DFT results

Calculations on TaC (tantalum monocarbide) (P-62m, hexagonal) (on the lattice of TaN) with PBEsol yield a ρ<sub>0λ</sub> along c of 9.145 10⁻¹⁶ Ω m². Calculations on TaP (P-6m2) (on the lattice of MoP) with r2SCAN yield a ρ<sub>0λ</sub> along c of 31.84 10⁻¹⁶ Ω m².